Simulation summary

## monoclinic K₃RbAu₂Sb₂ (Pm, monoclinic)
PBEsol results
softest optical mode frequency at q = 0 (negative if unstable): 30.73 1/cm

## cubic SrFeO₃, +3% uniaxial strain along [001]
HSE06 results
D(E) averaged from about 0.2 eV below to about 0.2 eV above EF: 0.080 states/eV per atom
spin polarization near EF: 100 %
largest single-site spin moment (m_max): 3.639 μB
strain energy per atom: 6.353 meV atom⁻¹
longitudinal stress in uniaxial tension (+) or compression (−): 5.723 GPa
expt.: unstrained SrFeO3 (cubic perovskite, Pm-3m): ordered moment = 2.7 μB (for Fe, 77 K, stoichiometric, helical order)